{"formula": "FeB-type HfSi", "xc": "r2SCAN+rVV10", "remark": "doubtful: it includes the strain energy of another functional's geometry", "heat of formation [eV/atom]": -0.88, "experimental value": "formation enthalpy -142 kJ/mol (298 K)"}
{"formula": "Mg4ZnCdO6", "sg": "C2/m", "xc": "PBEsol+U", "orientationally averaged electronic relative permittivity εr,∞": 3.927, "mean long-wavelength refractive index": 1.982}
{"formula": "GeSi5C5Sn", "sg": "P3m1", "case": "-0.8% biaxial strain in the (0001) plane", "xc": "HSE06 hybrid DFT", "computed bandgap energy [eV]": 0.00}
{"formula": "Sr2IrPtN2", "sg": "Pmmm", "xc": "MS-B86bl", "N(E) within ~0.4 eV of EF [states/eV per atom]": 0.298}
{"formula": "Ba2ScTaO6", "sg": "P4/mmm", "xc": "DFT-LDA", "remark": "doubtful", "reciprocal of the direction-averaged inverse hole effective mass [m_e]": 0.766}
{"formula": "KRbAuBr3I", "sg": "Pm", "xc": "r2SCAN meta-GGA", "cell volume per atom [Å³/atom]": 37.9}
{"formula": "ZrTiNb2N2", "sg": "Pm", "xc": "PET-OMat-S (machine-learned potential)", "G_Hill [GPa]": 86.10, "E_Hill [GPa]": 225.6, "Poisson's ratio νH in the Hill approximation": 0.310, "longitudinal acoustic velocity (polycrystalline average) [km s⁻¹]": 6.681, "vt (polycrystal) [km s⁻¹]": 3.507, "θD from elastic constants [K]": 485.1}
{"formula": "LaNiRuSn2", "sg": "I-4m2", "xc": "HSE06 hybrid DFT", "computed bandgap energy [eV]": 0.00}
{"formula": "HfCuGa", "sg": "P-6m2", "xc": "GGA-PBEsol", "θD from elastic constants [K]": 367.4}
{"formula": "YAgS2", "sg": "P3m1", "xc": "PET-OMAD-S (machine-learned potential)", "K0 [GPa]": 69}
{"formula": "SrZn2F6", "sg": "P-31m", "xc": "r2SCAN meta-GGA", "frequency of the lowest Γ-point optical mode (negative values denote imaginary frequencies) [cm^-1]": 91.70, "orientationally averaged electronic relative permittivity εr,∞": 2.182, "mean long-wavelength refractive index": 1.477, "optical birefringence (extraordinary minus ordinary)": -0.023}
{"formula": "AgBSe2", "sg": "I-42d", "xc": "TASK", "computed bandgap energy [eV]": 2.77}
{"formula": "YSc2In2N5", "sg": "Imm2", "xc": "PET-OMat-S (machine-learned potential)", "remark": "without LO-TO splitting", "top zone-centre optical mode [cm^-1]": 577}
{"formula": "Pt5Se6Te4", "sg": "P3m1", "case": "at 0.5 GPa", "xc": "r2SCAN+D3(BJ)", "N(E) within ~0.4 eV of EF [states/eV per atom]": 0.305}
{"formula": "HfNbCSi", "sg": "Pmn21", "xc": "HSE12s", "N(E) within ~0.2 eV of EF [states/eV per atom]": 0.408}
{"formula": "SnSi3Ge4", "sg": "P3m1", "xc": "HSE06 hybrid DFT", "remark": "without LO-TO splitting", "top zone-centre optical mode [cm^-1]": 466}